DFT results

| Formula | Space group | Case | Method | Result |
|---|---|---|---|---|
| Cd2Sn2AsSb3 | C2 | Ag substituting for Cd, 1 in 8 | SOGGA | substitution energy 0.58 eV |
| ordered Ga$_{0.2}$Al$_{0.8}$Sb | I-4 | neutral Cu$_{\mathrm{i}}$ defect, relative to the pure elements, supercell of 30 atoms | PBEsol | formation energy 1.44 eV |
| (110) MnRuNiAl surface | F-43m | 8.2 Å thick film | PBEsol | work function 4.77 eV |
| HfSn$_3$O$_8$ | P2 | - | PBEsol | formation energy -2.22 eV per atom |
| (110) FeGaAl surface | I4mm | 10.7 Å thick film | LDA | largest spin moment on one atom 1.513 μB |
| TiMoSeTe3 | C2/m | - | r2SCAN+rVV10 | volume 24.8 Å³ per atom |
| (110) MgRuRhSi surface | F-43m | 8.4 Å thick film | PBEsol | surface energy 2.00 J/m² |
| famatinite Cu$_3$SbS$_4$ | I-42m | Ta$_{\mathrm{Sb}}$ defect, 1-in-4 replacement | r2SCAN+SOC | density of states within about 0.4 eV of the Fermi level 0.231 states/eV per atom |
| Nb3MoRu2 | - | (010) film, about 13 Å thick ({110} on the underlying cubic axes), with Ir for the outermost Ru | BLYP | density of states within about 0.2 eV of the Fermi level 0.700 states/eV per atom |
| Y5Ge2O12 | C2/m | Zr substituting for Y (site 2 of 3), 1 in 10 | mBEEF | density of states within about 0.4 eV of the Fermi level 0.580 states/eV per atom |
| Sc$_4$Ru$_3$Pd | P4/mmm | neutral V$_{\mathrm{Pd}}$ defect, relative to the pure elements, supercell of 32 atoms | r2SCAN | formation energy 2.43 eV |
| Ba$_2$Au | I4/mcm | - | PET-MAD-S 1.6 (machine-learned potential) | formation energy -0.56 eV per atom |